Computed values

- Si, Si_{i}, charge +1, spin 1/2, about C3v symmetry, nucleus: Si with 4 Si at 2.35 to 2.39 Å, 5.19 Å from the atom with the most spin: HSE06 (remark: this charge is never the stable one; rough, as it's sensitive to the k-mesh; the isotropic part lacks core polarization) isotropic ²⁹Si hyperfine coupling a -10.5 MHz, axial ²⁹Si hyperfine coupling b (A∥ = a + 2b) -1.74 MHz
- alpha-quartz SiO2, O_{i}-Ge_{Si} complex, charge -1, spin 1/2, about C1 symmetry, nucleus: O with 2 Si at 1.59 to 1.62 Å, 4.49 Å from the atom with the most spin: HSE06 principal ¹⁷O hyperfine value (smallest in size) -6.02 MHz, principal ¹⁷O hyperfine value (middle in size) -6.09 MHz, principal ¹⁷O hyperfine value (largest in size) -13.0 MHz, core-polarization part of the isotropic ¹⁷O hyperfine coupling 1.57 MHz
- β-Si3N4, V_{N}, charge +2, spin 1/2, on the N site with 3 Si at a mean 1.73 Å, about Cs symmetry, nucleus: Si with 3 N at 1.68 Å, 3.49 Å from the atom with the most spin: DD-PBE0 on HSE06 geometries (remark: this charge is never the stable one) net spin on the atom (in its Voronoi cell) 0.206 electrons
- gas-phase DI channel e⁻ + TaOBr → 2e⁻ + TaO⁺ + Br: CCSD(T)//ωB97X-D3(BJ) (remark: not checked against measurements; a ground state's spin is unsure) thermochemical threshold energy at 0 K 11.51 eV
- gaseous MoCp(CO), name: carbonyl(cyclopentadienyl)molybdenum: B2GP-PLYP-D3(BJ)//ωB97X-D3(BJ) (remark: a ground state's spin is unsure; spin-contaminated) vertical ionization energy 6.66 eV
- initially bare m-HfO2(-111) at an oxygen replacement density of 3.1 nm⁻², with 2 Br taking the place of each O, reaction O(surface) + 2 HBr(g) → 2 Br(surface) + H2O(g), simulation cell with a 1.31 nm² cross-section parallel to the surface: RPBE//r2SCAN+rVV10 (remark: not checked against measurements) mean reaction energy (from zero up to this coverage) -0.67 eV, mean reaction energy (from 1.5 per nm² up to this coverage) -0.14 eV
- gas-phase reaction Ge(hfac)2 + H2O → Ge(OH)(hfac) + Hhfac, hfac: hexafluoroacetylacetonato: PBE0-D3(BJ) magnitude of the transition state's imaginary frequency 433 cm-1, O-H distance in the transition state (breaking bond) 1.222 Å, Ge-O distance in the transition state (breaking bond) 3.640 Å, O-H distance in the transition state (forming bond) 1.166 Å, Ge-O distance in the transition state (forming bond) 1.905 Å
- hydroxylated m-ZrO2(-111) with 4.5 bridging OH/nm², reaction O-H* + Hf(NMe2)4 → O-Hf(NMe2)3* + HNMe2 (Hf(NMe2)4 = tetrakis(dimethylamido)hafnium) at a full inhibitor layer of acetic acid (bound by AcOH + OH* → C2H3O2* + H2O; 4.5 per nm²), less one molecule per cell,, cell footprint 1.33 nm²: HSE06-D3(BJ)//r2SCAN+rVV10 (remark: not checked against measurements; from a constrained structure, not a true saddle) transition-state energy (relative to the separated reactants) -1.09 eV, shift of the transition-state energy by the inhibitor (inhibited less uninhibited surface, each at its best site) 1.62 eV
- non-crystalline InGaZnO4 formed by cooling at 270 kelvin per picosecond, Zn atom (bonded to 4 O at 1.89 to 2.11 Å) (the 2nd highest in coupling of 3 such), undefected host, quenched structure no. 8: HSE06 on r2SCAN geometries (remark: such values missed their lab check; a learned potential made the glass) quadrupole coupling C_Q of ⁶⁷Zn 27.3 MHz
- AlN(10-10), with one OH on each top Al and one H on each top N, after replacing 4.3 OH per nm² by F, simulation cell with a 0.93 nm² cross-section parallel to the surface: r2SCAN+rVV10 (remark: the starting surface has a lower form) highest occupied level of the slab's upper half (relative to vacuum) -7.92 eV, lowest unoccupied level of the slab's upper half (relative to vacuum) -2.79 eV
- *CH2CHCHCH2O → *CH2CHCHCH2 + *O over Ru(10-11): harmonic transition-state theory on r2SCAN+rVV10//rev-vdW-DF2 (remark: the same calculation in rev-vdW-DF2 missed its lab check on barriers) log10 of the forward rate constant in s⁻¹ (200 °C) 5.4, log10 of the forward rate constant in s⁻¹ (300 °C) 6.9, log10 of the forward rate constant in s⁻¹ (400 °C) 8.0, log10 of the backward rate constant in s⁻¹ (300 °C, per site at unit coverages) -2.1
- MoHCp adsorbed on Mo/Si-terminated tetragonal MoSi2(110): optB88-vdW//rev-vdW-DF2 (remark: the same calculation in rev-vdW-DF2 missed its lab check) formation energy (against Mo(s), CH4(g) and H2(g)) 3.96 eV
- Mo(CO)2(NO)(g) dissociating to Mo(CO)2(g) and NO(g): PBE0-D3(BJ)//ωB97X-D3(BJ) (remark: not checked against measurements; a ground state's spin is unsure) bond dissociation energy at 0 K 2.83 eV
- GaN(000-1)-(2×2)-Ga_ad, clean surface, reaction N2H4(g) → NH2* + NH2* (dissociative adsorption; NH2 goes to the N rest atom and NH2 to the Ga adatom) at an adatom and the nearest rest atom (bare Ga and bare N), cell cross-section 1.05 nm² parallel to the surface: transition-state theory on r2SCAN+rVV10 (remark: this method missed its lab check on barriers) log10 of the rate of crossing the barrier in s⁻¹ (from the gas at 1 Torr, per free site, 700 °C) 4.3, log10 of the rate of crossing the barrier in s⁻¹ (from the gas at 1 Torr, per free site, 900 °C) 4.0, log10 of the rate of crossing the barrier in s⁻¹ (from the gas at 1 Torr, per free site, 1100 °C) 3.7, log10 of the rate constant of crossing the barrier in s⁻¹ (from the adsorbed state, 700 °C) 6.4, log10 of the rate constant of crossing the barrier in s⁻¹ (from the adsorbed state, 900 °C) 7.5, log10 of the rate constant of crossing the barrier in s⁻¹ (from the adsorbed state, 1100 °C) 8.3
- gaseous ScCl2I, name: dichloroiodoscandium: ωB97M-V without VV10//ωB97X-D3(BJ) dipole moment 0.06 D
- isolated V⁰–Sb⁰ atom pair, lowest state found, a positive value means Sb is the positive end of the dipole: scalar-relativistic r2SCAN dipole moment (0.25 Å apart) 0.21 D, dipole moment (0.3 Å apart) 1.99 D, dipole moment (0.35 Å apart) 2.01 D, dipole moment (0.4 Å apart) 0.77 D, dipole moment (0.45 Å apart) -0.08 D, dipole moment (0.5 Å apart) -4.81 D
- a-Al2O3 slab with 7.2 surface OH per nm², reaction [C5H7O2]* + Hf(NMe2)4 → NMe2* + [C5H7O2]Hf(NMe2)3* (Hf(NMe2)4 = tetrakis(dimethylamido)hafnium) at a full inhibitor layer of acetylacetone (enol) (bound by Hacac + OH* → C5H7O2* + H2O; 3.6 per nm²), cell footprint 1.11 nm²: rev-vdW-DF2//r2SCAN+rVV10 (remark: not checked against measurements; one patch of a glass that a learned potential made; the slab has a lower form) reaction energy (from the separated reactants to the adsorbed products) 0.16 eV
- Mo(NH2)Br* → MoBr* + NH2* on the Mo/N-terminated β-Mo2N(001) surface: optB88-vdW//rev-vdW-DF2 (remark: the same calculation in rev-vdW-DF2 missed its lab check; the program warned about an electronic state) activation barrier from the adsorbed reactant 1.15 eV
- zinc-blende GeSi (F-43m), Rh on Si's site: DD-RSH-CAM (remark: unreliable, as a larger cell changes the relaxation energy greatly) mean phonon energy (electron capture at charge +1) 30 meV
- gas-phase dissociation ZrH(NHMe)3⁻ → Zr(NHMe)3 + H⁻: ωB97M-V//ωB97X-D3(BJ) (remark: not checked against measurements; the ion is at best metastable) dissociation energy at 0 K 2.18 eV
- Si4O5N2 on Si(001), Si dangling bond (backed by three Si, a model of the Pb1 centre) with added F near the interface, depth in Si = 1.1 Å, relative to interface 2: HSE06 (remark: one site in one model; shallow levels aren't counted; a lower structure may be missing) stable charge across the gap of Si 0.00 e
- amorphous oxide of In and Zn in the atomic ratio 1:3, O atom (bonded to 4 Zn; 2.41 Å from the defect) at interstitial H (charge -1; as H on metal; nearest metals Zn at 1.7 Å, In at 1.9 Å, Zn at 2.6 Å, Zn at 2.8 Å and Zn at 3.2 Å): r2SCAN (remark: such values missed their lab check; a learned potential made the glass; usually not the lowest form at this charge) quadrupole coupling C_Q of ¹⁷O -1.23 MHz, field-gradient asymmetry η 0.66
- Si32C16O48H32 supercell representing OSG (SiCOH) with one CH2 bridge per three oxygen bridges, reaction Si-O + HBr → Si-Br + H-O of one molecule with one Si-O bond, lowest among the bonds of this kind examined: rev-vdW-DF2 on r2SCAN+rVV10 geometries (remark: barely checked against measurements; the glass is a bond-switching model; probably about 0.2 eV too low, to judge by coupled cluster on molecules; the attacked bond doesn't fully break) transition-state energy (relative to the free gas and the empty glass) 0.75 eV
- gas-phase addition pathway from MoOF4 + HI to Mo(OH)F4I: ωB97X-D3(BJ) Hirshfeld charge on the Mo in the product 1.00 e
- gaseous InMe2(NHMe), name: dimethyl(methylamido)indium: binary-encounter-Bethe (BEB) theory on Hartree-Fock orbitals with an ωB97M-V threshold (remark: not checked against measurements) total electron-impact ionization cross section at 50 eV 14.8 Å², total electron-impact ionization cross section at 70 eV 15.7 Å², total electron-impact ionization cross section at 100 eV 15.3 Å², total electron-impact ionization cross section at 200 eV 12.3 Å², total electron-impact ionization cross section at 500 eV 7.36 Å², total electron-impact ionization cross section at 1000 eV 4.51 Å²
- CH2NHC_ad → CH2NC_ad + H_ad on δ-Ni2Si (100) (Ni-terminated, axes b < a < c): r2SCAN+rVV10//rev-vdW-DF2 (remark: the same calculation in rev-vdW-DF2 missed its lab check) activation barrier from the adsorbed reactant 1.10 eV
- heavily boron-doped β-Ga2O3 (C2/m) with dopants occupying 8.33% of the gallium sites (3.2×10²¹ atoms/cm³), periodic neutral impurity centers, 4 O in the first coordination shell, pristine r2SCAN lattice vectors, non-SOC calculation: TASK on r2SCAN geometries (remark: the same calculation in HSE06 missed its lab check; other states lie between the host-like edges) calculated change in the band gap on doping (between the host-like band edges) 0.172 eV
- solid C6H16Cl2GeN2 (SMILES CN(C)CC[N+](C)(C)[Ge-]([Cl])[Cl]), molecular solid, P21/c, 4 f.u. per primitive cell: PBE0-D4//rev-vdW-DF2 (remark: the same calculation in rev-vdW-DF2 missed its lab check on differences between like compounds) static sublimation energy (no vibrations) 109.1 kJ/mol, sublimation enthalpy at 298 K (estimated as the static energy minus 2RT) 104.1 kJ/mol, D4 dispersion part of the static sublimation energy 85.0 kJ/mol
- zinc-blende AlP (F-43m), Be_{Al}, defects of charge -1 at 1 × 10²⁰ cm⁻³, no scattering by free electrons or holes: PBEsol (partly with r2SCAN force constants) + T-matrix and Boltzmann transport (remark: the same calculation in r2SCAN missed its lab check on dopants that give free carriers; the defect's scattering is probably a little low) mean phonon-defect scattering rate (1 THz) 0.024 ns⁻¹, mean phonon-defect scattering rate (1.5 THz) 0.14 ns⁻¹, mean phonon-defect scattering rate (2 THz) 0.57 ns⁻¹, mean phonon-defect scattering rate (3 THz) 6.0 ns⁻¹, mean phonon-defect scattering rate (4 THz) 31 ns⁻¹, mean phonon-defect scattering rate (6 THz) 86 ns⁻¹
- amorphous Si2N2O with one added Ga atom, net charge +1, Fermi energy at midgap, cell average over ground-state sites: r2SCAN+rVV10 on r2SCAN geometries (remark: not checked against measurements; a learned potential made the glass; the guest binds to a flaw of the glass in some cells) solution energy (against bulk Ga) 0.94 eV, solution energy (against a free Ga atom) -2.09 eV
- gas-phase reaction SiEt3 → SiEt2 + Et: a collision-limit estimate on CCSD(T)//PBE0-D3(BJ) (remark: not checked against measurements) log10 of an upper bound on the high-pressure rate constant in s⁻¹ (200 °C) -7.3, log10 of an upper bound on the high-pressure rate constant in s⁻¹ (300 °C) -2.6, log10 of an upper bound on the high-pressure rate constant in s⁻¹ (400 °C) 0.7
- isolated P⁰–S⁰ atom pair, most stable electronic state found, E = 0 for the dissociated atoms: scalar-relativistic CCSD(T) (remark: not checked against measurements) interaction energy (0.9 Å apart) 100.8 eV, interaction energy (1 Å apart) 66.93 eV, interaction energy (1.1 Å apart) 42.24 eV, interaction energy (1.2 Å apart) 24.83 eV, interaction energy (1.3 Å apart) 13.17 eV, interaction energy (1.4 Å apart) 5.645 eV